With vdW-DF3-opt2, we obtain for HfIrSi [Pnma, No. 62] (remark: doubtful: it includes the strain energy of another functional's geometry) a formation energy of -1.08 eV per atom. With PBEsol, we obtain for Ti<sub>4</sub>CoCuAl<sub>4</sub> [P4mm, No. 99] (2 + 2 superlattice) a formation energy of -0.40 eV per atom.